crystal  space group  functional  magnon stiffness [meV Å²]  micromagnetic exchange stiffness [pJ/m]
K2TlCu2Cl6  C2/m  r²SCAN  128  0.17
Ba2RuN3  Cmce  r²SCAN  407  1.0
HfFeSi  Pnma  r²SCAN  702  13
Sc2TaFe  P4mm  r²SCAN  1050  8.1
Zr2RuAl3  P63/mmc  r²SCAN  495  1.0
K2NaCeF8  I-4m2  r²SCAN  234  0.48
CsRb2CdF6  P-1  r²SCAN  506  0.95
Ba3InHf2O9  P-3m1  r²SCAN  821  1.5